First-principles data

HSE06 gives Li2ReBr4Cl2 (P-1) (remark: not the ground state) a net magnetic moment of 0.3 μB per atom.
optB88-vdW+U+SOC gives K2MnCl5Br (I4mm) a net magnetic moment of 0.3 μB per atom.